Computed values

With r²SCAN+rVV10, we obtain for cubic RuAl (110) on a cubic SrTiO3 (100) substrate a shortest distance across of 1.88 Å and an interface dipole of 0.687 eV.
With r²SCAN+rVV10, we obtain for rhombohedral Bi3Se4 (0001) on a tetragonal WO3 (001) substrate a shortest distance across of 2.25 Å and an interface dipole of -1.68 eV.
Calculations on cubic BaO (100) on a cubic Si (100) substrate, coincidence cell 2 with r²SCAN+rVV10 yield a shortest distance across of 1.65 Å and an interface dipole of -2.73 eV.
With r²SCAN+rVV10, we obtain for cubic YP (100) on a cubic In2O3 (110) substrate a shortest distance across of 2.16 Å and an interface dipole of -0.232 eV.